Calculated properties

According to r²SCAN+rVV10, Y2C (0001)/FePt (101) has a work per unit area to separate the interface into two free surfaces of 3.62 J/m^2, a shortest nearest-neighbour distance across the interface of 2.78 Å and an interfacial contact potential of -0.76 eV.
At the r²SCAN+rVV10 level, P6/mmm YCu5(0001) on R-3m Bi2Se3(0001) shows a shortest nearest-neighbour distance across the interface of 2.41 Å and a dipole potential step across the interface of -0.49 eV.